Calculated properties

Cd2InNaO4 [I-42m] was studied in DFT (r2SCAN), where its me* in the ab plane equals 0.23 m₀ and its electron mass parallel to the c-axis equals 0.21 m₀.
Within r²SCAN+rVV10, K3La2S6Sc [C2/m] is found to have an effective electron mass in the b direction of 0.68 m₀, an electron effective mass me* at 17° to [101] of 0.74 m₀ and an electron effective mass me* at 13° to [10−1] of 0.96 m₀.
Within r²SCAN+rVV10, GeO3Sn [R-3] is found to have a me* in the ab plane of 0.69 m₀ and an electron mass parallel to the c-axis of 3.9 m₀.
C7H7Cl2N [P21/c] was studied in r²SCAN+rVV10, where its electron effective mass me* at 5° to [101] equals 1.6 m₀, its electron effective mass me* at 6° to [10−1] equals 6.5 m₀ and its effective electron mass in the b direction equals 30 m₀.
Mg(ClO4)2·2H2O [C2/m] was studied in r²SCAN+rVV10, where its electron effective mass in a direction tilted 16 degrees from the c axis equals 0.56 m₀, its effective electron mass in the b direction equals 0.58 m₀ and its electron eff. mass (16° off the (100) normal) equals 0.61 m₀.
Within DFT (r2SCAN), cadmium sulphite [R-3] is found to have a me* in the ab plane of 0.71 m₀ and an electron mass parallel to the c-axis of 0.65 m₀.
Within r²SCAN+U, CeHfO6V2 [P1] is found to have an electron effective mass me* at 6° to [1−10] of 6.2 m₀ and an electron effective mass me* at 6° to [110] of 18 m₀.
F12K2OZr3 [R-3m] was studied in DFT (r2SCAN), where its me* in the ab plane equals 42 m₀.
Within DFT (r2SCAN), AsFrO4Sr [P21/m] is found to have an electron effective mass me* at 13° to [101] of 0.40 m₀ and a conduction-band effective mass normal to that direction of 0.42 m₀.
C10H8N2O2S [P-1] was studied in r²SCAN+rVV10, where its electron effective mass me* at 5° to [110] equals 3.6 m₀, its electron effective mass me* at 10° to [1−10] equals 13 m₀ and its electron effective mass at 2° from c* equals 48 m₀.
Within DFT (r2SCAN), Ag2AlF5 [Cmcm] is found to have an electron mass parallel to the c-axis of 0.50 m₀, an electron effective mass along [100] of 0.55 m₀ and an effective electron mass in the b direction of 0.61 m₀.
B12H12Zn [P-1] was studied in r²SCAN+rVV10, where its electron effective mass along [100] equals 0.22 m₀ and its electron effective mass at 8° from the normal to the ac plane equals 18 m₀.
Within DFT (r2SCAN), LiBi2InO6 [R3] is found to have a me* in the ab plane of 1.6 m₀ and an electron mass parallel to the c-axis of 1.1 m₀.
CsPo2U [P63/mmc] was studied in r²SCAN+rVV10, where its me* in the ab plane equals 0.34 m₀ and its electron mass parallel to the c-axis equals 0.58 m₀.
Ba2NbO6Pu [C2/m] was studied in DFT (r2SCAN), where its effective electron mass in the b direction equals 0.42 m₀, its electron mass parallel to the c-axis equals 0.43 m₀ and its effective electron mass along a* equals 12 m₀.
Within DFT (r2SCAN), EuSiN2 [I-42d] is found to have a me* in the ab plane of 1.2 m₀ and an electron mass parallel to the c-axis of 1.0 m₀.
Within DFT (r2SCAN), Li3O19Ta7 [P63/m] is found to have a me* in the ab plane of 1.1 m₀ and an electron mass parallel to the c-axis of 0.53 m₀.
Se9Ti2 [P-1] was studied in r²SCAN+rVV10, where its conduction-band effective mass along the [111] axis equals 0.54 m₀, its electron effective mass me* at 8° to [01−1] equals 4.0 m₀ and its electron effective mass me* at 19° to [1−1−1] equals 8.7 m₀.
Within DFT (r2SCAN), K2NiP2 [Cmcm] is found to have an electron effective mass along [100] of 0.65 m₀, an electron mass parallel to the c-axis of 3.4 m₀ and an effective electron mass in the b direction of 5.6 m₀.
Within DFT (r2SCAN), H8Mg2NaRh [P-3m1] is found to have a me* in the ab plane of 0.47 m₀ and an electron mass parallel to the c-axis of 0.88 m₀.
O8P2ScTl3 [P-3m1] was studied in DFT (r2SCAN), where its me* in the ab plane equals 0.63 m₀ and its electron mass parallel to the c-axis equals 0.72 m₀.
C4H4N6 [Fdd2] was studied in r²SCAN+rVV10, where its electron mass parallel to the c-axis equals 3.2 m₀, its effective electron mass in the b direction equals 7.6 m₀ and its electron effective mass along [100] equals 19 m₀.
Within r²SCAN+rVV10, CeNa2SrTe4 [P2/m] is found to have an effective electron mass in the b direction of 10 m₀.
Within DFT (r2SCAN), AgAsO8S2 [R-3] is found to have a me* in the ab plane of 0.73 m₀ and an electron mass parallel to the c-axis of 1.1 m₀.
Within DFT (r2SCAN), Li3P2Sc [P-3m1] is found to have a me* in the ab plane of 0.40 m₀ and an electron mass parallel to the c-axis of 0.50 m₀.
BKN2Na2 [I4/mmm] was studied in DFT (r2SCAN), where its me* in the ab plane equals 0.40 m₀ and its electron mass parallel to the c-axis equals 0.57 m₀.
Within r²SCAN+rVV10, AgBr4KZn [P21/m] is found to have an effective electron mass in the b direction of 0.31 m₀, a me* (2° from [100]) of 0.32 m₀ and an electron effective mass at 2° from c* of 0.36 m₀.
Within DFT (r2SCAN), O6Pb2SbTm [R-3] is found to have a me* in the ab plane of 0.46 m₀ and an electron mass parallel to the c-axis of 0.37 m₀.
CuMgTi(PO4)3 [R3c] was studied in DFT (r2SCAN), where its me* in the ab plane equals 12 m₀ and its electron mass parallel to the c-axis equals 18 m₀.
InLa2NiO6 [P21/c] was studied in r²SCAN+U, where its effective electron mass in the b direction equals 0.74 m₀, its me* (14° from [100]) equals 3.6 m₀ and its electron effective mass at 14° from c* equals 11 m₀.
Within r²SCAN+rVV10, C2H10As2N2O4 [C2/c] is found to have an electron eff. mass (5° off the (100) normal) of 0.91 m₀, an effective electron mass in the b direction of 1.6 m₀ and an electron effective mass in a direction tilted 5 degrees from the c axis of 5.0 m₀.
B2O6Tl2Zr [R-3m] was studied in r²SCAN+rVV10, where its me* in the ab plane equals 1.4 m₀ and its electron mass parallel to the c-axis equals 0.79 m₀.